Simulation summary

Task: estimate the r2SCAN-D4//rev-vdW-DF2 result for solid Fe(C6H5O)(C5H5) (C6H5O has SMILES [O-]C=C1C=CC=C1) (molecular solid, space group P212121, 4 formula units in the primitive cell) (remark: the same calculation in rev-vdW-DF2 missed its lab check on differences between like compounds).
Answer: static sublimation energy (no vibrations) 91.9 kJ/mol, sublimation enthalpy at 298 K 85.7 kJ/mol and D4 dispersion part of the static sublimation energy 50.7 kJ/mol

Q: What does PBE0-D4//rev-vdW-DF2 give for the formation of MoCl$_5$(g) from 1/2 Mo$_2$Cl$_{10}$(s) (molecular crystal, space group P$\bar{1}$, Z = 1 in the primitive cell) (remark: the same calculation in rev-vdW-DF2 missed its lab check on differences between like compounds; the crystal has an imaginary mode; the crystal's electronic state is unsure)?
A: The static sublimation energy (no vibrations) is 85.5 kJ/mol and the sublimation enthalpy at 298 K is 80.8 kJ/mol.

Q: What does PBE0-D4//rev-vdW-DF2 give for solid Ti(C6H10NO2)2(OtBu)2 (C6H10NO2 has SMILES CC([O-])=CC(=O)N(C)C) (C2/c phase, molecular solid, 2 formula units in each primitive cell) (remark: the same calculation in rev-vdW-DF2 missed its lab check on differences between like compounds)?
A: The static sublimation energy (no vibrations) is 130.8 kJ/mol, the sublimation enthalpy at 298 K (estimated as the static energy minus 2RT) is 125.8 kJ/mol and the D4 dispersion part of the static sublimation energy is 140.9 kJ/mol.

Q: What does PBE0-D4//rev-vdW-DF2 give for solid Ti(C5H5)2(CH3Se)2 (CH3Se has SMILES C[Se-]) (molecular solid, space group P41212, 4 formula units in the primitive cell) (remark: the same calculation in rev-vdW-DF2 missed its lab check on differences between like compounds)?
A: The static sublimation energy (no vibrations) is 114.6 kJ/mol, the sublimation enthalpy at 298 K is 110.1 kJ/mol and the D4 dispersion part of the static sublimation energy is 107.5 kJ/mol.

Task: estimate the r2SCAN+rVV10//rev-vdW-DF2 result for solid Ni(C12H28NP2SeTe)2 (C12H28NP2SeTe has SMILES CC(C)P(=[Se])(N=P([Te-])(C(C)C)C(C)C)C(C)C) (molecular crystal, space group P-1, 1 formula unit per primitive cell) (remark: the same calculation in rev-vdW-DF2 missed its lab check on differences between like compounds).
Answer: static sublimation energy (no vibrations) 222.2 kJ/mol and sublimation enthalpy at 298 K 220.4 kJ/mol

Q: What does rev-vdW-DF2 give for solid Hf(C8H13O3)2(OiPr)2 (C8H13O3 has SMILES CC([O-])=CC(=O)OC(C)(C)C) (C2/c phase, molecular solid, 2 formula units in each primitive cell) (remark: this method missed its lab check on differences between like compounds; this functional's sublimation energies depend on the pseudopotentials)?
A: The static sublimation energy (no vibrations) is 141.9 kJ/mol, the sublimation enthalpy at 298 K is 138.3 kJ/mol, the energy to separate the crystal into unrelaxed molecules is 151.6 kJ/mol and the energy change of a free molecule on relaxing from its shape in the crystal is -9.7 kJ/mol.

Task: estimate the r2SCAN-D4//rev-vdW-DF2 result for solid Ga(hfac)3 (molecular solid, P21/c, 4 f.u. per primitive cell, assumed isostructural with the chromium analogue) (remark: the same calculation in rev-vdW-DF2 missed its lab check on differences between like compounds).
Answer: static sublimation energy (no vibrations) 127.5 kJ/mol, sublimation enthalpy at 298 K 121.9 kJ/mol and D4 dispersion part of the static sublimation energy 78.4 kJ/mol

Task: estimate the rev-vdW-DF2 result for the sublimation Zr2(NMe2)6I2(s) → Zr2(NMe2)6I2(g) (P$\bar{1}$ phase, molecular solid, 2 formula units in each primitive cell) (remark: this method missed its lab check on differences between like compounds; this functional's sublimation energies depend on the pseudopotentials).
Answer: static sublimation energy (no vibrations) 160.5 kJ/mol, sublimation enthalpy at 298 K (estimated as the static energy minus 2RT) 155.6 kJ/mol, energy to separate the crystal into unrelaxed molecules 175.6 kJ/mol and energy change of a free molecule on relaxing from its shape in the crystal -15.1 kJ/mol

Q: What does r2SCAN-D4//rev-vdW-DF2 give for the sublimation 1/2 Zn2(C5H11N2)4(s) → ZnC10H22N4(g) (C5H11N2 has SMILES C=C(C)[N-]N(C)C) (molecular crystal, space group P21, 2 formula units per primitive cell) (remark: the same calculation in rev-vdW-DF2 missed its lab check on differences between like compounds)?
A: The static sublimation energy (no vibrations) is 149.2 kJ/mol and the sublimation enthalpy at 298 K (estimated as the static energy minus 2RT) is 144.2 kJ/mol.

Task: estimate the rev-vdW-DF2 result for solid Hf(C13H14Si)(NMe2)2 (C13H14Si has SMILES c1c[cH-]c([Si]2(c3cc[cH-]c3)CCC2)c1) (molecular crystal, space group P-1, 2 formula units per primitive cell, hypothetical packing copied from the Zr analogue) (remark: this method missed its lab check on differences between like compounds; this functional's sublimation energies depend on the pseudopotentials).
Answer: static sublimation energy (no vibrations) 128.1 kJ/mol, sublimation enthalpy at 298 K (estimated as the static energy minus 2RT) 123.1 kJ/mol, energy to separate the crystal into unrelaxed molecules 132.3 kJ/mol and energy change of a free molecule on relaxing from its shape in the crystal -4.2 kJ/mol

Q: What does rev-vdW-DF2 give for the sublimation Zn2(C6H12NS2)4(s) → Zn2(C6H12NS2)4(g) (C6H12NS2 has SMILES CCN(C(=S)[S-])C(C)C) (P21/c phase, molecular solid, 2 formula units in each primitive cell) (remark: this method missed its lab check on differences between like compounds; this functional's sublimation energies depend on the pseudopotentials)?
A: The static sublimation energy (no vibrations) is 256.7 kJ/mol, the sublimation enthalpy at 298 K is 255.0 kJ/mol, the energy to separate the crystal into unrelaxed molecules is 281.1 kJ/mol and the energy change of a free molecule on relaxing from its shape in the crystal is -24.4 kJ/mol.

Q: What does PBE0-D4//rev-vdW-DF2 give for solid Rh(C8H12)(C7H7O) (C8H12 has SMILES CC1=C(C)C(C)=C1C, C7H7O has SMILES CC([O-])=C1C=CC=C1) (molecular solid, P$\bar{1}$, 2 f.u. per primitive cell, assumed isostructural with the cobalt analogue) (remark: the same calculation in rev-vdW-DF2 missed its lab check on differences between like compounds)?
A: The static sublimation energy (no vibrations) is 100.7 kJ/mol, the sublimation enthalpy at 298 K (estimated as the static energy minus 2RT) is 95.7 kJ/mol and the D4 dispersion part of the static sublimation energy is 101.6 kJ/mol.

Q: What does r2SCAN-D4//rev-vdW-DF2 give for solid Ge2H6S (SMILES [GeH3][S][GeH3]) (molecular crystal, space group Pbcn, 8 formula units per primitive cell, hypothetical packing copied from the Si analogue) (remark: the same calculation in rev-vdW-DF2 missed its lab check on differences between like compounds)?
A: The static sublimation energy (no vibrations) is 53.4 kJ/mol, the sublimation enthalpy at 298 K is 48.2 kJ/mol and the D4 dispersion part of the static sublimation energy is 27.7 kJ/mol.

Task: estimate the PBE0-D4//rev-vdW-DF2 result for the sublimation Ga2(C8H15N2)2(Me)4(s) → Ga2(C8H15N2)2(Me)4(g) (C8H15N2 has SMILES CC(C)(C)N=C1CCC[N-]1) (molecular solid, P21/c, 4 f.u. per primitive cell, assumed isostructural with the aluminum analogue) (remark: the same calculation in rev-vdW-DF2 missed its lab check on differences between like compounds).
Answer: static sublimation energy (no vibrations) 124.9 kJ/mol, sublimation enthalpy at 298 K (estimated as the static energy minus 2RT) 119.9 kJ/mol and D4 dispersion part of the static sublimation energy 144.7 kJ/mol

Task: estimate the r2SCAN-D4//rev-vdW-DF2 result for solid Cu2(C8H18Si2)2(C2O4) (C8H18Si2 has SMILES C[Si](C)(C)C#C[Si](C)(C)C, C2O4 has SMILES O=C([O-])C(=O)[O-]) (C2/c phase, molecular solid, 2 formula units in each primitive cell) (remark: the same calculation in rev-vdW-DF2 missed its lab check on differences between like compounds).
Answer: static sublimation energy (no vibrations) 170.1 kJ/mol, sublimation enthalpy at 298 K (estimated as the static energy minus 2RT) 165.2 kJ/mol and D4 dispersion part of the static sublimation energy 118.7 kJ/mol

Task: estimate the r2SCAN-D4//rev-vdW-DF2 result for solid Ti2(C4H10Se2)Cl8 (C4H10Se2 has SMILES CC[Se][Se]CC) (molecular solid, space group P3121, 3 formula units in the primitive cell) (remark: the same calculation in rev-vdW-DF2 missed its lab check on differences between like compounds).
Answer: static sublimation energy (no vibrations) 119.1 kJ/mol, sublimation enthalpy at 298 K 114.9 kJ/mol and D4 dispersion part of the static sublimation energy 70.7 kJ/mol

Task: estimate the r2SCAN-D4//rev-vdW-DF2 result for solid Yb(bipy)(S2CNEt2)3 (P21/c phase, molecular solid, 4 formula units in each primitive cell) (remark: the same calculation in rev-vdW-DF2 missed its lab check on differences between like compounds).
Answer: static sublimation energy (no vibrations) 242.8 kJ/mol, sublimation enthalpy at 298 K (estimated as the static energy minus 2RT) 237.8 kJ/mol and D4 dispersion part of the static sublimation energy 141.4 kJ/mol

Task: estimate the r2SCAN+rVV10//rev-vdW-DF2 result for solid C10H36N10Si2 (SMILES CN(C)N[SiH](NN(C)C)N(N(C)C)[SiH](NN(C)C)NN(C)C) (P$\bar{1}$ phase, molecular solid, 4 formula units in each primitive cell) (remark: the same calculation in rev-vdW-DF2 missed its lab check on differences between like compounds).
Answer: static sublimation energy (no vibrations) 138.1 kJ/mol and sublimation enthalpy at 298 K (estimated as the static energy minus 2RT) 133.2 kJ/mol

Task: estimate the rev-vdW-DF2 result for the sublimation Zn2(C7H16NO)2(Et)2(s) → Zn2(C7H16NO)2(Et)2(g) (C7H16NO has SMILES CN(C)CCC(C)(C)[O-]) (molecular crystal, space group P21/c, 2 formula units per primitive cell) (remark: this method missed its lab check on differences between like compounds; this functional's sublimation energies depend on the pseudopotentials).
Answer: static sublimation energy (no vibrations) 129.7 kJ/mol, sublimation enthalpy at 298 K 126.1 kJ/mol, energy to separate the crystal into unrelaxed molecules 132.7 kJ/mol and energy change of a free molecule on relaxing from its shape in the crystal -3.0 kJ/mol

Task: estimate the r2SCAN-D4//rev-vdW-DF2 result for solid Co(C8H5F3NO)3 (C8H5F3NO has SMILES [O-]C(=Cc1ccccn1)C(F)(F)F) (molecular crystal, space group P21/c, 4 formula units per primitive cell) (remark: the same calculation in rev-vdW-DF2 missed its lab check on differences between like compounds).
Answer: static sublimation energy (no vibrations) 159.8 kJ/mol, sublimation enthalpy at 298 K (estimated as the static energy minus 2RT) 154.8 kJ/mol and D4 dispersion part of the static sublimation energy 96.0 kJ/mol

Q: What does r2SCAN-D4//rev-vdW-DF2 give for the sublimation Ga2(C2H6NO)2(Me)4(s) → Ga2(C2H6NO)2(Me)4(g) (C2H6NO has SMILES CN(C)[O-]) (P21/c phase, molecular solid, 2 formula units in each primitive cell) (remark: the same calculation in rev-vdW-DF2 missed its lab check on differences between like compounds)?
A: The static sublimation energy (no vibrations) is 101.2 kJ/mol, the sublimation enthalpy at 298 K is 96.2 kJ/mol and the D4 dispersion part of the static sublimation energy is 61.8 kJ/mol.

Task: estimate the r2SCAN+rVV10//rev-vdW-DF2 result for solid CCl3F3Si (SMILES FC(F)(F)[Si](Cl)(Cl)Cl) (C2/m phase, molecular solid, 2 formula units in each primitive cell) (remark: the same calculation in rev-vdW-DF2 missed its lab check on differences between like compounds).
Answer: static sublimation energy (no vibrations) 52.0 kJ/mol and sublimation enthalpy at 298 K 47.1 kJ/mol

Q: What does r2SCAN-D4//rev-vdW-DF2 give for solid Mo(C10H9)(allyl)(CO)2 (C10H9 has SMILES Cc1cc2cccc[c-]2c1) (molecular crystal, space group P21/c, 4 formula units per primitive cell) (remark: the same calculation in rev-vdW-DF2 missed its lab check on differences between like compounds)?
A: The static sublimation energy (no vibrations) is 103.8 kJ/mol, the sublimation enthalpy at 298 K (estimated as the static energy minus 2RT) is 98.8 kJ/mol and the D4 dispersion part of the static sublimation energy is 65.4 kJ/mol.

Q: What does r2SCAN+rVV10//rev-vdW-DF2 give for the sublimation Cu4(C3H9O3P)4(O2CCF3)4(s) → Cu4(C3H9O3P)4(O2CCF3)4(g) (C3H9O3P has SMILES COP(OC)OC) (molecular crystal, space group P-1, 2 formula units per primitive cell, an ordered model of a disordered crystal) (remark: the same calculation in rev-vdW-DF2 missed its lab check on differences between like compounds)?
A: The static sublimation energy (no vibrations) is 252.0 kJ/mol and the sublimation enthalpy at 298 K is 245.2 kJ/mol.

Task: estimate the r2SCAN-D4//rev-vdW-DF2 result for solid Ti(C17H29)(C7H7) (C17H29 has SMILES CC(C)c1c[c-](C(C)C)c(C(C)C)c1C(C)C, C7H7 has SMILES C1=CC=C[CH-]C=C1) (molecular crystal, space group P21/c, 4 formula units per primitive cell, hypothetical packing copied from the Zr analogue) (remark: the same calculation in rev-vdW-DF2 missed its lab check on differences between like compounds).
Answer: static sublimation energy (no vibrations) 116.3 kJ/mol, sublimation enthalpy at 298 K (estimated as the static energy minus 2RT) 111.4 kJ/mol and D4 dispersion part of the static sublimation energy 80.2 kJ/mol

Q: What does rev-vdW-DF2 give for solid Zn(C10H20N3S2)2 (C10H20N3S2 has SMILES CCN(CC)C(=S)N=C([S-])N(CC)CC) (molecular crystal, space group P21/c, 4 formula units per primitive cell) (remark: this method missed its lab check on differences between like compounds; this functional's sublimation energies depend on the pseudopotentials)?
A: The static sublimation energy (no vibrations) is 203.8 kJ/mol, the sublimation enthalpy at 298 K (estimated as the static energy minus 2RT) is 198.9 kJ/mol, the energy to separate the crystal into unrelaxed molecules is 221.6 kJ/mol and the energy change of a free molecule on relaxing from its shape in the crystal is -17.8 kJ/mol.

Q: What does rev-vdW-DF2 give for solid Ti(C5Me5)2(NH2) (P21/c phase, molecular solid, 4 formula units in each primitive cell) (remark: this method missed its lab check on differences between like compounds; this functional's sublimation energies depend on the pseudopotentials)?
A: The static sublimation energy (no vibrations) is 118.6 kJ/mol, the sublimation enthalpy at 298 K (estimated as the static energy minus 2RT) is 113.6 kJ/mol, the energy to separate the crystal into unrelaxed molecules is 122.5 kJ/mol and the energy change of a free molecule on relaxing from its shape in the crystal is -3.9 kJ/mol.

Task: estimate the r2SCAN+rVV10//rev-vdW-DF2 result for the formation of GaBr$_3$(g) from 1/2 Ga$_2$Br$_6$(s) (P21/c phase, molecular solid, 2 formula units in each primitive cell) (remark: the same calculation in rev-vdW-DF2 missed its lab check on differences between like compounds).
Answer: static sublimation energy (no vibrations) 96.4 kJ/mol and sublimation enthalpy at 298 K 91.5 kJ/mol

Q: What does rev-vdW-DF2 give for the sublimation 1/2 Al2(OtBu)2(Me)2Cl2(s) → AlC5ClH12O(g) (molecular crystal, space group P21/c, 2 formula units per primitive cell, hypothetical packing copied from the Ga analogue) (remark: this method missed its lab check on differences between like compounds; this functional's sublimation energies depend on the pseudopotentials)?
A: The static sublimation energy (no vibrations) is 185.7 kJ/mol and the sublimation enthalpy at 298 K (estimated as the static energy minus 2RT) is 180.8 kJ/mol.

Q: What does r2SCAN+rVV10//rev-vdW-DF2 give for solid Ag(C9H27Si4)(C11H20N2) (C9H27Si4 has SMILES C[Si](C)(C)[Si-]([Si](C)(C)C)[Si](C)(C)C, C11H20N2 has SMILES CC(C)(C)n1[c-][n+](C(C)(C)C)cc1) (molecular crystal, space group P21/c, 4 formula units per primitive cell) (remark: the same calculation in rev-vdW-DF2 missed its lab check on differences between like compounds)?
A: The static sublimation energy (no vibrations) is 161.4 kJ/mol and the sublimation enthalpy at 298 K (estimated as the static energy minus 2RT) is 156.5 kJ/mol.

Task: estimate the PBE0-D4//rev-vdW-DF2 result for bulk solid TiCl$_4$ (P21/c phase, molecular solid, 4 formula units in each primitive cell) (remark: the same calculation in rev-vdW-DF2 missed its lab check on differences between like compounds).
Answer: static sublimation energy (no vibrations) 56.1 kJ/mol, sublimation enthalpy at 298 K 51.1 kJ/mol and D4 dispersion part of the static sublimation energy 64.1 kJ/mol

Task: estimate the rev-vdW-DF2 result for solid Sn(tBu)2(C5H4NSe)2 (C5H4NSe has SMILES [Se-]c1ccccn1) (molecular crystal, space group C2, 1 formula unit per primitive cell) (remark: this method missed its lab check on differences between like compounds; this functional's sublimation energies depend on the pseudopotentials).
Answer: static sublimation energy (no vibrations) 147.1 kJ/mol, sublimation enthalpy at 298 K 143.9 kJ/mol, energy to separate the crystal into unrelaxed molecules 151.6 kJ/mol and energy change of a free molecule on relaxing from its shape in the crystal -4.6 kJ/mol